Compound; Symmetry; Case; Functional; Remark; Result
amorphous InZnO_x (In/Zn = 1/5); -; O atom (bonded to 1 In and 2 Zn at 1.93 to 1.98 Å), pristine, quenched model 5; r2SCAN; "such values missed their lab check; a learned potential made the glass"; "nuclear quadrupole coupling constant C_Q of ¹⁷O -3.81 MHz; quadrupolar asymmetry parameter ηQ 0.69"
non-crystalline Hf0.5Zr0.5O2 layer over a non-crystalline SiO2 underlayer; -; "Hf atom (bonded to 6 O at 2.02 to 2.22 Å and 1 H at 2.20 Å; bonded to the added H; 3.4 Å into the amorphous Hf0.5Zr0.5O2 from the interface) at interstitial H (charge -2; spin moment 1 μB; 4.5 Å into the amorphous Hf0.5Zr0.5O2 from the interface) in a stack"; PBEsol ΔSCF on HSE06 geometries; "atoms' shifts narrowly missed their lab check; one small model of the interface; includes a wider rearrangement of the stack; the frozen core made Hf's shifts 21% too large in test molecules"; initial-state contribution to the Hf 4f core-level shift relative to the same atom without the defect -0.26 eV
indium(III) phosphide; F-43m, cubic; Si on P's site at the In core of the perfect 60° dislocation, Burgers vector 1/2⟨110⟩, line along ⟨110⟩, glide plane (111), core structure: glide set, with a 5/7 ring and a single period, one defect per 16.7 Å of line; HSE06 on r2SCAN geometries; "the same calculation in r2SCAN missed its lab check in Si; includes the potential of a charged line, which depends on the cell"; binding energy to the dislocation in charge state -1 (positive = attractive) 0.73 eV
amorphous SiO2 with 4.1 OH per nm²; -; band of the Si-O stretch of OH bonded to Hf and Si (one mode per cell) at the reacting site before the step O-H* + (O)2HfCl2* → (O)3HfCl* + HCl (earlier: HfCl4 binds at O-H and loses Cl as HCl, then the grafted group loses Cl as HCl to another O-H), 1.5 nm² cell; r2SCAN+rVV10; "such values missed their lab check in r2SCAN+rVV10; one small patch, and a learned potential made the glass"; harmonic normal-mode frequency 811 cm-1
F/Ru(10-10) with 13.1 F atoms nm⁻² adsorbed on the originally clean surface; -; removal of one surface atom as Ru(g), 0.92 nm^2 surface supercell; RPBE//r2SCAN+rVV10; "not checked against measurements; an upper bound; r2SCAN+rVV10's magnetism here may be an artefact"; lowest removal energy found among the sites, with any ligands supplied by the surface 5.34 eV
amorphous GaZnO_x (Ga/Zn = 5/1); -; "O atom (bonded to 3 Ga; 2.50 Å from the defect) at an O vacancy with one H 2.1 Å away (charge -1; as H on metal; the missing O was bonded to 3 Ga; the metals nearest to the vacant site are Ga at 1.5 Å, Ga at 1.6 Å, Ga at 2.1 Å, Ga at 3.2 Å and Zn at 3.3 Å)"; r2SCAN; "such values missed their lab check; a learned potential made the glass; metals trap two of the electrons"; "nuclear quadrupole coupling constant C_Q of ¹⁷O 5.25 MHz; quadrupolar asymmetry parameter ηQ 0.41"
a-InGaZnO (In:Ga:Zn = 1:2:1); -; "O atom (of a hydroxyl; neighbours In at 2.17 Å (which has 5 O), In at 2.26 Å (6 O), Zn at 2.26 Å (5 O); H at 0.971 Å; 0.97 Å from the defect) at interstitial H (charge +1; as a hydroxyl; nearest metals In at 2.6 Å, Zn at 2.7 Å, In at 2.8 Å, Zn at 2.9 Å and In at 3.0 Å)"; r2SCAN ΔSCF; "a learned potential made the glass; without the cell's charged background, about 0.2 eV higher per unit of positive charge"; O 1s core-level shift (CLS) from the mean O binding energy in the pristine film 1.55 eV
bare Si(100), with buckled dimers (p(2×2)); -; "reaction AlMe2* → AlMe* + Me* (further dissociation; following AlMe3 → AlMe2* + Me*; the grafted Al is bonded to two Si of the surface), 1.18 nm² cell"; r2SCAN+rVV10; not checked against measurements; "reaction barrier 0.55 eV; Ea (reverse) 1.36 eV"
reaction CoCp(CO)2(g) + 6 O2(g) → Co(s) + 7 CO2(g) + 5/2 H2(g); -; -; RPBE//rev-vdW-DF2; this method missed its lab check, putting depositions too far uphill; "ΔE_elec of reaction -24.65 eV; free energy of reaction, ΔGr, at 200 °C and a partial pressure of 1 bar for each gas -26.00 eV; free energy of reaction, ΔGr, at 300 °C and a partial pressure of 1 bar for each gas -26.24 eV; free energy of reaction, ΔGr, at 400 °C and a partial pressure of 1 bar for each gas -26.48 eV"
HCOO_ad on the molybdenum (321) facet already bearing Cp ligands at a surface density of 2.4 nm⁻²; -; cell cross-section 1.67 nm^2; r2SCAN+rVV10//rev-vdW-DF2; "the same calculation in rev-vdW-DF2 missed its lab check on clean surfaces; the layer has a lower arrangement that the search missed"; formation energy w.r.t. H2O(g) + CH4(g) + H2(g) -0.32 eV
bare Cu(111) slab; -; C atom (bonded to 2 H and 2 C) of intact adsorbed (3-dimethylaminopropyl)dimethylindium, adsorbed at an areal density of 1.14/nm²; r2SCAN ΔSCF on r2SCAN+rVV10 geometries; "not checked against measurements; partly dissociated, with a bond stretched by over 18%; at best metastable, as a reacted form is lower"; "core-level C 1s binding-energy shift (relative to C bonded to 2 H and 2 C in gaseous InMe2(dmp), after adding the adsorbate-free surface's work function) -1.24 eV; initial-state part of the C 1s shift (relative to C bonded to 2 H and 2 C in gaseous InMe2(dmp), after adding the adsorbate-free surface's work function) 0.94 eV; final-state (screening) part of the C 1s shift (relative to C bonded to 2 H and 2 C in gaseous InMe2(dmp), after adding the adsorbate-free surface's work function) -2.18 eV"
isolated Pt adatom on Rh(111) under 3% biaxial compressive strain; -; -; transition-state theory on RPBE with PBEsol's prefactor; "not checked against measurements; only a scale, as the barrier is under 3 kT"; site-to-site jump frequency per path along the easiest direction at 400 °C 8e+10 s⁻¹
amorphous InGaO_x (In/Ga = 1/1); -; "In atom (neighbours O at 2.09, 2.11, 2.25 and 2.35 Å; H at 1.73 Å; nearest metal In at 3.15 Å; 1.73 Å from the defect) at an O vacancy with one H 2.5 Å away (charge -1; as H on metal; the missing O was bonded to 3 In; the metals nearest to the vacant site are In at 1.6 Å, In at 1.9 Å, In at 2.2 Å, Ga at 3.2 Å and In at 3.5 Å)"; LAK on r2SCAN geometries; "such values missed their lab check, which had only other elements; a learned potential made the glass; metals trap two of the electrons, and in HSE06 such forms are almost never as stable as charge +1"; "C_Q(¹¹⁵In) -437 MHz; quadrupolar asymmetry parameter ηQ 0.59"
first transition state in the aqueous oxidation of the Si-Si bond of Si(OH)3-SiH2BH3⁻ (a cluster model of boron-doped silicon) by peracetic acid; -; "3 further explicit waters, etchant at 1 mol/L, multistep oxidation; at this point: Si-O forms"; B3LYP-D4/C-PCM; -; "Si-Si bond distance (bond to the leaving group) 2.350 Å; magnitude of the imaginary vibrational frequency 98 cm-1; forming Si–O bond distance 2.315 Å; bond angle between the attacking and departing groups 89 °"
hexagonal La2O3; P-3m1; Hf on La's site next to a vacancy of O, in its lowest form at each charge; HSE06; "the supercell may bias an open shell's anisotropy; a charge isn't stable at this strain; not checked against measurements"; CTL (+3/+2) referenced to the valence band edge, +2% in-plane biaxial strain on (001) 4.088 eV
4H-silicon carbide; -; carbon–carbon defect pair (C_{Si}–C_{i}), 4H polytype, charge -1, spin 1/2, on the quasi-cubic site of Si, about Cs symmetry, nucleus: Si with 4 C at 1.88 Å, 2.72 Å from the atom with the most spin, mean of 2 alike; DD-PBE0 on HSE06 geometries; the isotropic part lacks core polarization; "²⁹Si isotropic hyperfine coupling constant -63.7 MHz; A_dip(²⁹Si) (A∥ = A_iso + 2A_dip) -3.55 MHz"
diffusion of the pair of substitutional S and a vacancy on Ru sites along the coincidence interface of RuAl(110) with Ti(0001); -; 10:18 surface cells in registry, relative rotation 5.3°, titanium strained by -2.2% and -4.2%; RPBE; "the same calculation in r2SCAN missed its lab check; an idealized interface; metastable, as the host can rebuild around the defect; a path might leave an antisite behind; the defect's lowest form includes an antisite, and might come apart"; "excess migration barrier over bulk for the easiest direction 1.33 eV; migration barrier in the easiest direction minus the bulk's, plus the segregation energy 0.20 eV"
hydroxylated (001) surface of anatase TiO2 with 4.7 terminal OH groups per nm²; -; "surface Ti atom (bonded to 4 O, and to O of the adsorbate; 1.6 Å below the adsorbate-free surface's top heavy atom) beside the adsorbed product of the step OH* + HCOOH → O2CH* + H2O, adsorbed at an areal density of 0.78/nm²"; PBEsol ΔSCF on r2SCAN+rVV10 geometries; "the real surface's full reconstruction is left out; its calibration, in a metal, may not carry over; the product may have lower forms; less sure for a transition metal in a compound"; EB(Ti 2p3/2) (adsorbate-free surface E_vac = 0, calibrated to one experimental line) 462.70 eV
amorphous InGaZnO4 with 6.9 OH/nm²; -; "band of the rock of CH3 bonded to Si (the higher in wavenumber of 2 such; 2 modes per cell) at the reacting site after the step O-H* + O-SiMe2(NMe2)* → (O)2SiMe2* + HNMe2 (earlier: SiMe2(NMe2)2 binds at O-H and loses NMe2 as HNMe2), supercell cross-section 1.2 nm²"; r2SCAN+rVV10; "such values missed their lab check in r2SCAN+rVV10; one small patch, and a learned potential made the glass; the product may have lower forms"; "ω_harm (lowest mode of the band) 835 cm-1; harmonic vibrational frequency of the band's highest mode 851 cm-1"
Al6Re; Cmcm, orthorhombic; interstitial chlorine atom (Cl_{i}); r2SCAN + defect scattering theory; "not checked against measurements; only the initial slope, as a whole at.% may add far less; a host atom left its site as it relaxed"; "isotropic average of the dilute-limit defect resistivity per at.% 44.1 μΩ cm per at.%; residual resistivity increase per at.% of defects along [100], dilute limit 74.3 μΩ cm per at.%; dilute-limit defect resistivity per at.% for current along b 30.7 μΩ cm per at.%; residual resistivity increase per at.% of defects along [001], dilute limit 27.4 μΩ cm per at.%"
gas-phase dissociative electron attachment e⁻ + Rh(NMe2)2 → Rh(NMe2)⁻ + NMe2; -; -; CCSD(T)//ωB97X-D3(BJ); not checked against measurements; Eth (thermochemical, 0 K) 2.16 eV
m-zirconium dioxide; -; calcium–tantalum defect pair (CaZr–TaZr), charge -2, spin 1/2, about C1 symmetry, nucleus: Ta with 7 O at 1.97 to 2.25 Å, part of the defect and with the most spin; PBEsol on HSE06 geometries; "transition-metal guests' couplings missed their lab check; the orbital term is left out, and may be large; the isotropic part lacks core polarization"; dipolar hyperfine coupling constant of ¹⁸¹Ta (T in A∥ = a_iso + 2T) -51.2 MHz
hydroxylated (0001) surface of wurtzite ZnO with 5.6 bridging OH groups per nm²; -; "B atom (in B2H6; bonded to 4 H) of reacted B2H6 (rearranged), adsorbed at an areal density of 0.92/nm²"; r2SCAN on r2SCAN+rVV10 geometries; "the slab has an unscreened polarization field; other products may be lower"; "net Bader charge of the boron atom in the ground state 1.76 e; atoms-in-molecules (AIM) charge on B with the core vacancy present and its charge counted -0.01 e; number of electrons gained by the adsorbate on core-hole formation from Bader analysis, which overestimates the charge transfer 0.22"
SiH4* + Br* → SiH3* + HBr* over the Mo/Si-terminated (110) face of tetragonal MoSi2; -; -; RPBE//rev-vdW-DF2; -; barrier height from the separately adsorbed reactants 1.22 eV
an extra Li atom in amorphous W2C; -; relaxed from the largest voids, mean over sites; r2SCAN; "this method missed its lab check; a learned potential made the glass; the glass settled further at some sites; other atoms move most in some hops; single hops understate the barrier to diffusion"; "Em of the easiest single hop 2.60 eV; dissolution energy at the saddle point of the lowest-barrier hop, relative to bulk Li 2.51 eV"
Al3Ir; P63/mmc, hexagonal; free-standing 1.6 nm diameter [2-1-10] nanowire, wire stoichiometry Al42Ir14, 56 atoms in the 1D unit cell; PBEsol on rescaled r2SCAN geometries; "partly reconstructed from the ideal cut; a slightly lower magnetic state may exist"; density of states at the Fermi level 0.314 states/(eV atom)
gaseous AuO; -; name: gold monoxide; binary-encounter-Bethe (BEB) theory on Hartree-Fock orbitals with an ωB97M-V threshold; not checked against measurements; ionization rate constant Kiz for Maxwellian electrons at Te = 2 eV 1.6e-16 m³/s
aqueous oxidation of the Si-Sb bond of SiF3-SbH2 (a cluster model of antimony-doped silicon) by H2O2; -; multistep oxidation in 1 M etchant with 3 extra explicit solvent waters; B3LYP-D4/C-PCM; this method missed its lab check; ΔG at 25 °C from the lower to the upper of the two points defining the ωB97M-V barrier 40.3 kJ mol⁻¹
Ir(hfac)(CO)2 adsorbed on Ir(111) precovered with 1.2 hfac per nm²; -; 1.61 nm² cell, hfac: hexafluoroacetylacetonate; rev-vdW-DF2; this method missed its lab check on clean surfaces; "ΔE_ads (negative for stable adsorption) -2.84 eV; adsorption energy penalty vs. the clean surface (positive = weaker binding) 0.00 eV"
carbon; Fd-3m, cubic; substitutional gold dopant (AuC), charge +1, spin 1, about C3v symmetry, nucleus: C with 4 C at 1.51 to 1.56 Å and 1 Au at 2.52 Å, 2.52 Å from the atom with the most spin, mean of 3 alike; HSE06; -; "¹³C Fermi contact term a -7.29 MHz; ¹³C anisotropic hyperfine parameter b (A∥ = a + 2b) 0.53 MHz; spin density integrated over the atom's Voronoi cell -0.003 electrons; s-orbital spin population in the atom's PAW sphere -0.002 electrons; p contribution to the site's PAW-sphere spin magnetisation -0.007 electrons"
monoclinic HfO2; P21/c; S on O's site next to Sn on Hf's site, charge -1, spin 1/2, on the O site with 3 Hf at a mean 2.08 Å, about C1 symmetry, nucleus: O with 3 Hf at 2.11 to 2.19 Å, 2.46 Å from the atom with the most spin; HSE06; this charge is never the stable one; "¹⁷O isotropic hyperfine coupling constant -34.2 MHz; axial component of the ¹⁷O hyperfine tensor, (A∥ − A_iso)/2 -4.45 MHz; eQV_zz/h at the ¹⁷O nucleus -0.69 MHz; electric field gradient asymmetry parameter 0.69; spin density integrated over the atom's Voronoi cell 0.044 electrons; s-orbital spin population in the atom's PAW sphere 0.004 electrons"
a 4-atom Cu cluster on bare monoclinic WO3(001); -; lowest form found, unreacted with the surface; rev-vdW-DF2; "the same calculation in r2SCAN+rVV10 missed its lab check; the flat form isn't level"; "per-atom dissociation energy of the supported cluster into isolated adatoms -0.39 eV; single-atom removal energy, referenced to an isolated adatom on the surface -0.40 eV; energy per atom relative to the bulk metal 0.85 eV; per-atom atomization energy of the supported cluster, to free atoms and the bare surface 2.75 eV; energy cost of dividing into two surface-bound clusters with 2 and 2 atoms 0.27 eV"